Computed values

* LaAg2Zn2 [I4/mmm, No. 139]: DFT (r2SCAN) V/N 21 Å^3/atom